According to RPBE on r²SCAN geometries, Os_N in orthorhombic MoN (molybdenum nitride) [Pnma, No. 62] (remark: not checked against measurements; the perfect host can distort, which makes this less sure) has an Os impurity formation energy, referenced to bulk Os and N2 of 7.05 eV.

At the PBE0-D3(BJ) on r²SCAN+rVV10 geometries level, one N2 molecule in glassy GeS2 (min.-energy site, 1 cell, d(center–nearest atom) = 3.78 Å in pristine glass, min. contact d(N···S) = 3.28 Å) (remark: not checked against measurements; a learned potential made the glass) shows an incorporation energy E_inc (free-gas reference, negative means bound) of -0.30 eV.

According to PBEsol on r²SCAN geometries, interstitial Ni in RuSi [Pm-3m] (remark: not checked against measurements) has a Ni defect formation energy (reference: elemental bulk Ni) of 5.57 eV.

At the PBEsol on r²SCAN geometries level, Mg_i in orthorhombic TiSi2 (titanium silicide) [Cmcm, No. 63] (remark: not checked against measurements; it pushes an atom of Si off its site) shows a Mg defect formation energy (reference: elemental bulk Mg) of 4.99 eV.